Computed values

Crystal	Symmetry	Functional	Density of states within about 0.4 eV of the Fermi level [states/eV per atom]
trigonal Ga2NbZr3C2	P-3m1	PBEsol	0.374